harmonic transition-state theory on rev-vdW-DF2 run on Langmuir–Hinshelwood step MoOCl3* + AlH2* → AlH2Cl* + MoOCl2* on Mo(110) (remark: this method missed its lab check on barriers; only an estimate, as no saddle converged; further bonds break past the saddle) finished: log10 of the forward rate constant in s⁻¹ at 200 °C, per site at unit coverages = 1.7, log10 of the forward rate constant in s⁻¹ at 300 °C, per site at unit coverages = 3.6, log10 of the forward rate constant in s⁻¹ at 400 °C, per site at unit coverages = 4.8, base-10 logarithm of the per-site reverse rate constant in s⁻¹ at 300 °C and unit coverages = 2.3
r2SCAN on r2SCAN+rVV10 geometries run on Ru(0001) (clean surface), C atom (in C9H9O3Ru; bonded to O and Ru; one of 3 alike) of the adsorbed product of the step Ru(dmbd)(CO)3 → C9H9O3Ru* + H* (Ru(dmbd)(CO)3 dissociates at a C-H bond of one of the diene's methyls; dmbd = 2,3-dimethylbutadiene), at a coverage of 0.99/nm² (remark: the product may have lower forms) finished: Bader charge on C in the ground state = 1.00 e, max–min spread in initial-state C 1s chemical shifts among like atoms = 0.07 eV